DFT results

r2SCAN gives ZnSnP₂O₇ (#2) a closest P–O contact distance of 1.51 angstrom, a closest Zn–O contact distance of 2.00 angstrom and a closest Sn–O contact distance of 2.11 angstrom.

r2SCAN gives KLiHgS₂ (#119) a mean Bader atomic volume of potassium of 22.6 Å^3, a mean Bader atomic volume of lithium of 3.6 Å^3, a mean Bader atomic volume of mercury of 24.7 Å^3 and a mean Bader atomic volume of sulfur of 33.0 Å^3.